According to SevenNet-0 (machine-learned potential), Ni3B (space group R-3c) has a lowest optical phonon frequency at Γ (imaginary shown as negative) of 64.83 cm-1.
At the MACE-MPA-0 (machine-learned potential) level, AlBAs2 (space group R3m) shows a lowest optical phonon frequency at Γ (imaginary shown as negative) of 88.62 cm-1.
According to PET-MAD-S 1.6 (machine-learned potential), Nb4CN3 (space group Pmm2, no. 25) has a lowest optical phonon frequency at Γ (imaginary shown as negative) of 121.3 cm-1.
According to CHGNet 0.3.0 (machine-learned potential), B2 CoAl (space group Pm-3m, no. 221) ((001) in-plane biaxial strain of -0.5%) has a lowest optical phonon frequency at Γ (imaginary shown as negative) of 210.6 cm-1.
At the PBE+D3(BJ) level, 1T-HfS2 (space group P-3m1) shows a lowest optical phonon frequency at Γ (imaginary shown as negative) of 156.8 cm-1.
According to MACE-MPA-0+D3(BJ) (machine-learned potential), SnPtS4 (space group P2/m, no. 10) has a lowest optical phonon frequency at Γ (imaginary shown as negative) of 97.06 cm-1.
At the PBEsol level, ordered Cd0.5Zn0.5Cl2 (space group I-4, no. 82) shows a lowest optical phonon frequency at Γ (imaginary shown as negative) of 50.32 cm-1.
At the PBEsol level, ordered ZnS0.5Se0.5 (space group Pmn2_1, no. 31) shows a lowest optical phonon frequency at Γ (imaginary shown as negative) of 54.80 cm-1.
At the PBEsol level, W2MoSi6 (space group C222, no. 21) ((010) in-plane biaxial strain of -3%, no out-of-plane cell relaxation) shows a lowest optical phonon frequency at Γ (imaginary shown as negative) of 165.9 cm-1.
According to PBEsol, wurtzite BeO ((10-10) in-plane biaxial strain of +2.4%) has a lowest optical phonon frequency at Γ (imaginary shown as negative) of 314.2 cm-1.
At the PBE level, marcasite-type RuAs2 (space group Pnnm, no. 58) (+0.75% uniaxial strain parallel to [010]) shows a lowest optical phonon frequency at Γ (imaginary shown as negative) of 124.9 cm-1.
According to PBE, Li5ClBr4 (space group I4/mmm) has a lowest optical phonon frequency at Γ (imaginary shown as negative) of -81.83 cm-1.
According to r2SCAN, L12 Pd3Au ((110) in-plane biaxial strain of -1%) has a lowest optical phonon frequency at Γ (imaginary shown as negative) of 121.0 cm-1.
At the MACE-MPA-0 (machine-learned potential) level, PbSn (space group R-3m) (+3% biaxial strain in the (10-10) plane, other dimensions held) shows a lowest optical phonon frequency at Γ (imaginary shown as negative) of 29.27 cm-1.
At the CHGNet 0.3.0 (machine-learned potential) level, Pt2Al3 (space group P-3m1, no. 164) (using the Pt2Ga3 cell parameters) shows a lowest optical phonon frequency at Γ (imaginary shown as negative) of 44.33 cm-1.
According to PET-OMat-S (machine-learned potential), AlGa2N3 (space group Imm2, no. 44) ((001) in-plane biaxial strain of +1.5%, no out-of-plane cell relaxation) has a lowest optical phonon frequency at Γ (imaginary shown as negative) of 173.8 cm-1.